DFT results

r²SCAN predicts that the ordered Ag2Te0.5Se0.5(100) surface (space group P21) has a specific surface energy of 0.26 J/m². r²SCAN+rVV10 gives the Ti6ON2(113) surface (space group P42/mnm) a specific surface energy of 2.53 J/m². r²SCAN+rVV10 gives the YRh2(10-12) surface (space group P63/mmc) a specific surface energy of 2.04 J/m². r²SCAN+rVV10 gives the Ag2Ga2SeS3(001) surface (space group C2) a specific surface energy of 0.56 J/m². RPBE gives the ZrMn6Sn6(10-11) surface (space group P6/mmm) a specific surface energy of 0.96 J/m². r²SCAN predicts that the SrMg8Al4(110) surface (space group I4/mmm) has a specific surface energy of 0.87 J/m². r²SCAN predicts that the antiperovskite Co3AlC(111) surface has a specific surface energy of 2.39 J/m². r²SCAN predicts that the Ti3O(11-24) surface (space group P-31c) has a specific surface energy of 2.21 J/m².